Computed values

We ran r2SCAN meta-GGA on Ru3AuAl4 (space group Pmmm) and found that its density of states within about 0.4 eV of the Fermi level is 0.239 states/eV per atom.

We ran HSE06 hybrid DFT on AlZn7S5Te3 (space group P1) (far pair) and found that its calculated widest gap near the Fermi level is 1.730 eV and its calculated gap between filled and empty levels is 0.000 eV.

We ran vdW-DF-cx on La2Pt3AgSi4 (lanthanum platinum silver silicide) (space group No. 115) and found that its elastic constant C33 is 218.8 GPa, its elastic constant C44 is 79.41 GPa and its Poisson's ratio (Hill average) is 0.301.

When a neutral germanium vacancy defect (Vac_Ge) (site 3 of 4) in ordered Sn0.2Ge0.8 (space group No. 12) (cell size N_atoms = 30) is calculated with r2SCAN+rVV10, the density of states within about 0.4 eV of the Fermi level is 0.221 states/eV per atom.

We ran DFT (PBEsol) on a neutral platinum-on-silicon antisite defect (Pt_Si) in PtGaSi (platinum gallium silicide) (space group No. 129) (24-site supercell, all Δμ = 0 relative to the elemental phases) and found that its defect formation energy is 1.17 eV.

When a thin film exposing the (110) face of W-Ir-Co compound WIr3Co2 (ca. 8 Å thick, in the ordered crystal's own setting, outermost Co sites occupied by Ni) is calculated with DFT (PBEsol), the net moment is 0.27 μB/atom.

We ran r2SCAN meta-GGA on a neutral silicon vacancy defect (Vac_Si) (next to 2 C) in C3GeSi4 (space group No. 38) (32-site supercell, all Δμ = 0 relative to the elemental phases) (remark: doubtful) and found that its defect formation energy is -0.26 eV.

We ran DFT (PBEsol) on a neutral hydrogen interstitial (H_i) in Ca-Ru-Zn compound Ca2RuZn3 (space group No. 166) (24-site supercell, all Δμ = 0 relative to the elemental phases) and found that its defect formation energy is -0.34 eV.